Calculated properties

With optB88-vdW//rev-vdW-DF2, we obtain for the reaction Ir(C2H4)2(acac)* → Ir(C2H4)2* + acac* on Ir(111) precovered with 23.0 B per nm² (1.61 nm² cell, acac: acetylacetonate) (remark: the same calculation in rev-vdW-DF2 missed its lab check on clean surfaces' barriers; the layer has a lower arrangement that the search missed; the barrier may be too high, as the path starts above the reactants' lowest state; the search may have missed a lower arrangement of the layer; the saddle is mainly another motion than the bond's breaking; the clean surface's value is doubtful) an energy of the transition state less that on the clean surface, both relative to the gas of -0.04 eV.
With optB88-vdW//rev-vdW-DF2, we obtain for the reaction Ni(CH2CHCH2)2* → Ni(CH2CHCH2)(CH2CHCH)* + H* on Ni-terminated δ-Ni2Si(100) (axes b < a < c) precovered with 7.6 H per nm² (1.05 nm² cell) (remark: the same calculation in rev-vdW-DF2 missed its lab check on clean surfaces' barriers; the layer rearranges into a higher form than its reference, and a lower one may exist; it binds differently on the clean surface) an energy of the transition state less that on the clean surface, both relative to the gas of 0.66 eV.